First-principles data

r²SCAN+rVV10 gives BaPtSb2 (Cmcm) a volume-specific absorption cross-section σ<sub>abs</sub>/V of a small sphere in H₂O (400–700 nm) of 19 μm²/μm³ and a volume-specific absorption cross-section σ<sub>abs</sub>/V of a small sphere in H₂O (700–1350 nm) of 7.5 μm²/μm³.
r2SCAN meta-GGA predicts that La<sub>2</sub>Cu<sub>6</sub>P<sub>5</sub> (I4/mmm, #139) has a volume-specific absorption cross-section σ<sub>abs</sub>/V of a small sphere in H₂O (400–700 nm) of 17 μm²/μm³ and a volume-specific absorption cross-section σ<sub>abs</sub>/V of a small sphere in H₂O (700–1350 nm) of 8.9 μm²/μm³.
r2SCAN meta-GGA gives Zr<sub>5</sub>C<sub>4</sub>N (Immm, #71) a volume-specific absorption cross-section σ<sub>abs</sub>/V of a small sphere in H₂O (400–700 nm) of 13 μm²/μm³ and a volume-specific absorption cross-section σ<sub>abs</sub>/V of a small sphere in H₂O (700–1350 nm) of 9.0 μm²/μm³.
r²SCAN+rVV10 predicts that Sr<sub>2</sub>IrP (P2<sub>1</sub>/m, #11) has a volume-specific absorption cross-section σ<sub>abs</sub>/V of a small sphere in H₂O (400–700 nm) of 15 μm²/μm³ and a volume-specific absorption cross-section σ<sub>abs</sub>/V of a small sphere in H₂O (700–1350 nm) of 5.6 μm²/μm³.
r2SCAN meta-GGA gives La<sub>2</sub>CuAl<sub>3</sub> (P6<sub>3</sub>/mmc, #194) a volume-specific absorption cross-section σ<sub>abs</sub>/V of a small sphere in H₂O (400–700 nm) of 12 μm²/μm³ and a volume-specific absorption cross-section σ<sub>abs</sub>/V of a small sphere in H₂O (700–1350 nm) of 4.3 μm²/μm³.
r2SCAN meta-GGA predicts that LaPtSnSi (P2<sub>1</sub>/m, #11) has a volume-specific absorption cross-section σ<sub>abs</sub>/V of a small sphere in H₂O (400–700 nm) of 15 μm²/μm³ and a volume-specific absorption cross-section σ<sub>abs</sub>/V of a small sphere in H₂O (700–1350 nm) of 6.9 μm²/μm³.
r2SCAN meta-GGA predicts that ScTiSnC (P6<sub>3</sub>mc, #186) has a volume-specific absorption cross-section σ<sub>abs</sub>/V of a small sphere in H₂O (400–700 nm) of 14 μm²/μm³ and a volume-specific absorption cross-section σ<sub>abs</sub>/V of a small sphere in H₂O (700–1350 nm) of 5.1 μm²/μm³.
r2SCAN meta-GGA gives Pd<sub>3</sub>Cu (Imm2, #44) a volume-specific absorption cross-section σ<sub>abs</sub>/V of a small sphere in H₂O (400–700 nm) of 17 μm²/μm³ and a volume-specific absorption cross-section σ<sub>abs</sub>/V of a small sphere in H₂O (700–1350 nm) of 4.2 μm²/μm³.
r2SCAN meta-GGA gives YRh<sub>3</sub>Zn<sub>2</sub> (P6/mmm, #191) a volume-specific absorption cross-section σ<sub>abs</sub>/V of a small sphere in H₂O (400–700 nm) of 20 μm²/μm³ and a volume-specific absorption cross-section σ<sub>abs</sub>/V of a small sphere in H₂O (700–1350 nm) of 3.4 μm²/μm³.
r2SCAN meta-GGA predicts that CaLaZn3 (Cmcm) has a volume-specific absorption cross-section σ<sub>abs</sub>/V of a small sphere in H₂O (400–700 nm) of 32 μm²/μm³ and a volume-specific absorption cross-section σ<sub>abs</sub>/V of a small sphere in H₂O (700–1350 nm) of 5.1 μm²/μm³.
r2SCAN meta-GGA gives Ca<sub>2</sub>La<sub>2</sub>Pt<sub>3</sub> (R-3m, #166) a volume-specific absorption cross-section σ<sub>abs</sub>/V of a small sphere in H₂O (400–700 nm) of 21 μm²/μm³ and a volume-specific absorption cross-section σ<sub>abs</sub>/V of a small sphere in H₂O (700–1350 nm) of 9.1 μm²/μm³.
r2SCAN meta-GGA gives LaZn<sub>2</sub>Al<sub>5</sub> (Immm, #71) a volume-specific absorption cross-section σ<sub>abs</sub>/V of a small sphere in H₂O (400–700 nm) of 9.1 μm²/μm³ and a volume-specific absorption cross-section σ<sub>abs</sub>/V of a small sphere in H₂O (700–1350 nm) of 3.2 μm²/μm³.
r2SCAN meta-GGA gives Sc<sub>2</sub>CoNiAl<sub>4</sub> (Amm2, #38) a volume-specific absorption cross-section σ<sub>abs</sub>/V of a small sphere in H₂O (400–700 nm) of 18 μm²/μm³ and a volume-specific absorption cross-section σ<sub>abs</sub>/V of a small sphere in H₂O (700–1350 nm) of 5.3 μm²/μm³.
r2SCAN meta-GGA predicts that rock-salt ThS has a volume-specific absorption cross-section σ<sub>abs</sub>/V of a small sphere in H₂O (400–700 nm) of 45 μm²/μm³ and a volume-specific absorption cross-section σ<sub>abs</sub>/V of a small sphere in H₂O (700–1350 nm) of 2.7 μm²/μm³.
r2SCAN meta-GGA predicts that Sc<sub>2</sub>ZrSi<sub>2</sub> (P4/mbm, #127) has a volume-specific absorption cross-section σ<sub>abs</sub>/V of a small sphere in H₂O (400–700 nm) of 16 μm²/μm³ and a volume-specific absorption cross-section σ<sub>abs</sub>/V of a small sphere in H₂O (700–1350 nm) of 8.2 μm²/μm³.
r2SCAN meta-GGA predicts that Y<sub>2</sub>Pd<sub>2</sub>Al (C2/c, #15) has a volume-specific absorption cross-section σ<sub>abs</sub>/V of a small sphere in H₂O (400–700 nm) of 28 μm²/μm³ and a volume-specific absorption cross-section σ<sub>abs</sub>/V of a small sphere in H₂O (700–1350 nm) of 4.4 μm²/μm³.
r2SCAN meta-GGA predicts that RbZn<sub>3</sub>F<sub>9</sub> (P6/mmm, #191) has a volume-specific absorption cross-section σ<sub>abs</sub>/V of a small sphere in H₂O (400–700 nm) of 16 μm²/μm³ and a volume-specific absorption cross-section σ<sub>abs</sub>/V of a small sphere in H₂O (700–1350 nm) of 48 μm²/μm³.
r2SCAN meta-GGA predicts that HfZrNi4Ga2 (P-6m2) has a volume-specific absorption cross-section σ<sub>abs</sub>/V of a small sphere in H₂O (400–700 nm) of 13 μm²/μm³ and a volume-specific absorption cross-section σ<sub>abs</sub>/V of a small sphere in H₂O (700–1350 nm) of 7.1 μm²/μm³.
r2SCAN meta-GGA predicts that IrPd3Pt4 (I4/mmm) has a volume-specific absorption cross-section σ<sub>abs</sub>/V of a small sphere in H₂O (400–700 nm) of 10 μm²/μm³ and a volume-specific absorption cross-section σ<sub>abs</sub>/V of a small sphere in H₂O (700–1350 nm) of 1.8 μm²/μm³.
r2SCAN meta-GGA predicts that CaIrSb (Pnma, #62) has a volume-specific absorption cross-section σ<sub>abs</sub>/V of a small sphere in H₂O (400–700 nm) of 23 μm²/μm³ and a volume-specific absorption cross-section σ<sub>abs</sub>/V of a small sphere in H₂O (700–1350 nm) of 7.0 μm²/μm³.
r2SCAN meta-GGA predicts that BaAu<sub>2</sub>In<sub>2</sub> (Pnma, #62) has a volume-specific absorption cross-section σ<sub>abs</sub>/V of a small sphere in H₂O (400–700 nm) of 25 μm²/μm³ and a volume-specific absorption cross-section σ<sub>abs</sub>/V of a small sphere in H₂O (700–1350 nm) of 4.7 μm²/μm³.
r²SCAN+U gives Lu<sub>2</sub>Fe<sub>2</sub>O<sub>7</sub> (Fd-3m, #227) a volume-specific absorption cross-section σ<sub>abs</sub>/V of a small sphere in H₂O (400–700 nm) of 12 μm²/μm³ and a volume-specific absorption cross-section σ<sub>abs</sub>/V of a small sphere in H₂O (700–1350 nm) of 14 μm²/μm³.
r2SCAN meta-GGA gives ScTiO (P4/nmm, #129) a volume-specific absorption cross-section σ<sub>abs</sub>/V of a small sphere in H₂O (400–700 nm) of 25 μm²/μm³ and a volume-specific absorption cross-section σ<sub>abs</sub>/V of a small sphere in H₂O (700–1350 nm) of 7.5 μm²/μm³.
r2SCAN meta-GGA gives Ag<sub>2</sub>RuO<sub>4</sub> (C2/m, #12) a volume-specific absorption cross-section σ<sub>abs</sub>/V of a small sphere in H₂O (400–700 nm) of 22 μm²/μm³ and a volume-specific absorption cross-section σ<sub>abs</sub>/V of a small sphere in H₂O (700–1350 nm) of 9.1 μm²/μm³.
r2SCAN meta-GGA gives YPt<sub>2</sub>B<sub>2</sub>C (I4/mmm, #139) a volume-specific absorption cross-section σ<sub>abs</sub>/V of a small sphere in H₂O (400–700 nm) of 15 μm²/μm³ and a volume-specific absorption cross-section σ<sub>abs</sub>/V of a small sphere in H₂O (700–1350 nm) of 11 μm²/μm³.
r2SCAN meta-GGA gives Ti<sub>5</sub>Ge<sub>2</sub>As<sub>2</sub> (Cmce, #64) a volume-specific absorption cross-section σ<sub>abs</sub>/V of a small sphere in H₂O (400–700 nm) of 14 μm²/μm³ and a volume-specific absorption cross-section σ<sub>abs</sub>/V of a small sphere in H₂O (700–1350 nm) of 6.1 μm²/μm³.
r2SCAN meta-GGA predicts that Zr2ZnSb (P21/m) has a volume-specific absorption cross-section σ<sub>abs</sub>/V of a small sphere in H₂O (400–700 nm) of 14 μm²/μm³ and a volume-specific absorption cross-section σ<sub>abs</sub>/V of a small sphere in H₂O (700–1350 nm) of 6.3 μm²/μm³.
r2SCAN meta-GGA predicts that Ir1 O6 Sr2 Zr1 (#225) has a volume-specific absorption cross-section σ<sub>abs</sub>/V of a small sphere in H₂O (400–700 nm) of 0.79 μm²/μm³ and a volume-specific absorption cross-section σ<sub>abs</sub>/V of a small sphere in H₂O (700–1350 nm) of 2.2 μm²/μm³.
r2SCAN meta-GGA gives Mg2Ag3Ge (P63/mmc) a volume-specific absorption cross-section σ<sub>abs</sub>/V of a small sphere in H₂O (400–700 nm) of 13 μm²/μm³ and a volume-specific absorption cross-section σ<sub>abs</sub>/V of a small sphere in H₂O (700–1350 nm) of 3.5 μm²/μm³.
r²SCAN+rVV10 gives RbIBr<sub>3</sub> (Pmmn, #59) a volume-specific absorption cross-section σ<sub>abs</sub>/V of a small sphere in H₂O (400–700 nm) of 33 μm²/μm³ and a volume-specific absorption cross-section σ<sub>abs</sub>/V of a small sphere in H₂O (700–1350 nm) of 1.4 μm²/μm³.
r²SCAN+rVV10 predicts that Ba<sub>3</sub>Ga<sub>2</sub>Sb<sub>4</sub> (C2/m, #12) has a volume-specific absorption cross-section σ<sub>abs</sub>/V of a small sphere in H₂O (400–700 nm) of 11 μm²/μm³ and a volume-specific absorption cross-section σ<sub>abs</sub>/V of a small sphere in H₂O (700–1350 nm) of 3.4 μm²/μm³.
r2SCAN meta-GGA predicts that Ca2Ag3Zn4Al (P-4m2) has a volume-specific absorption cross-section σ<sub>abs</sub>/V of a small sphere in H₂O (400–700 nm) of 27 μm²/μm³ and a volume-specific absorption cross-section σ<sub>abs</sub>/V of a small sphere in H₂O (700–1350 nm) of 2.5 μm²/μm³.